Computed values

| formula | system | method | remark | forward reaction barrier from the adsorbed state [eV] | apparent activation energy (TS relative to the separated reactants) [eV] | reverse activation energy from the adsorbed products [eV] | maximum uphill energy along the full pathway through desorption, from any state to any later one [eV] |
|---|---|---|---|---|---|---|---|
| α-cristobalite SiO$_2$(101) with 4.9 single Si-OH groups per nm² | reaction O-WCl4* + AlEt3 → O-WEtCl3* + AlEt2Cl (ligand swap with a co-reactant; following O-H* + WCl5 → O-WCl4* + HCl; the grafted W is bonded to one O and one OH of the surface), 1.63 nm² surface cell | HSE06-D3(BJ)//r2SCAN+rVV10 | not checked against measurements; a lower path may exist | 0.14 | -1.22 | 1.01 | 1.26 |